Calculated properties

Mg4Hg6Te3S5Se2 (C2) by r²SCAN => atomic volume 28.2 Å³/atom
lithium magnesium cobalt fluoride (Li2MgCoF6) (R3) by r²SCAN => bulk modulus B0 82 GPa
barium lanthanum palladium antimonide (BaLaPd2Sb2) (P-3m1), (11-20)-oriented surface, 9.1 Å thick by r²SCAN+SOC => computed bandgap 0.00 eV
Co3Ni intermetallic (P6_3/mmc), (10-10)-oriented surface, 8.5 Å thick by LDA => magnetization M 1.40 μB per atom
niobium tungsten molybdenum carbide (NbW3MoC5) (P3m1), V_Mo^0, 40-atom supercell by PBEsol => DOS within ~0.4 eV of EF 0.311 states/eV per atom
zirconium vanadium carbide (Zr3V2C5) (R-3m), Hf_Zr (site 2 of 2), 1 in every 12 substituted by rMS-RPBEl (remark: doubtful: the cells may differ in a second way, such as a distortion that only some of them made, so their differences needn't come from the stated change) => DOS within ~0.4 eV of EF 0.286 states/eV per atom
BaMgIn3 intermetallic (I4mm) by AM05 => DOS within ~0.4 eV of EF 0.362 states/eV per atom
Ta5Al3 intermetallic (Cmmm), Nb_Ta (site 1 of 3), 1 in every 20 substituted by mBEEF => DOS within ~0.4 eV of EF 0.611 states/eV per atom